{"compound": "amorphous HfO2 with 6.7 F per nm²", "system": "surface Hf atom (bonded to 5 O and F, and to Cl of the adsorbate; 3.3 Å below the adsorbate-free surface's top heavy atom) beside intact adsorbed AlMe2Cl, coverage 0.84 per nm²", "method": "r²SCAN+rVV10", "remark": "one small patch, and a learned potential made the glass; the surface is metastable, as it has a lower form", "shortest bond length Hf-O [Å]": 1.99, "longest bond length Hf-O [Å]": 2.56, "bond length Hf-F [Å]": 2.09, "bond length Hf-Cl (to the adsorbate) [Å]": 2.66}
{"compound": "ordered Hf0.5Zr0.5O2", "space_group": "P-1", "system": "Pt_Zr, an ordered alloy", "method": "r²SCAN with HSE06 band edges", "remark": "a lower state may be missing; the carriers may be the host's own; a charge may not be stable", "highest stable charge [e]": 2}